r²SCAN on r²SCAN+rVV10 cells run on Al3O3N in the amorphous state (remark: a learned potential made the glass) finished: static dielectric constant = 8.93, electronic dielectric constant = 3.19
r²SCAN on r²SCAN+rVV10 cells run on CaMgSi2O6 in the amorphous state (remark: a learned potential made the glass) finished: static dielectric constant = 7.91, electronic dielectric constant = 2.63
r²SCAN on r²SCAN+rVV10 cells run on Ta3N5 in the amorphous state (remark: a learned potential made the glass) finished: static dielectric constant = 42.15, electronic dielectric constant = 8.98
r²SCAN on r²SCAN+rVV10 cells run on As2Se3 in the amorphous state (remark: a learned potential made the glass) finished: static dielectric constant = 10.57, electronic dielectric constant = 7.47
r²SCAN on r²SCAN+rVV10 cells run on amorphous Ge2As3Se5 (remark: a learned potential made the glass) finished: static dielectric constant = 9.21, electronic dielectric constant = 6.99